DFT results

tetragonal Pt-Ni-Zn compound Pt2NiZn in I4/mmm, no. 139 (spins ferromagnetic) was studied in PBEsol, where its volume per atom equals 13 Å³/atom.

Within PBEsol, orthorhombic W-Al-Pt compound W2AlPt in Pmmm, no. 47 is found to have a lowest Γ-point phonon frequency excluding acoustic modes (imaginary reported as negative) of 42.30 cm⁻¹.